Crystal	Space group	System	Functional	Remark	Electronic DOS in a window of about ±0.2 eV centered on the Fermi energy [states/eV per atom]
(100) W2Mo8Cr surface	#12	22.9-Å-thick slab	BEEF-vdW	-	0.739
(001) Nb2W2Mo3 surface	#12	7.0-Å-thick slab	r2SCAN	doubtful	0.834
(10-10) Y3NiIn2Ga3 surface	#189	6.1-Å-thick slab	r2SCAN	-	0.783
Ti5Mo	P-1	-	optPBE-vdW	-	1.266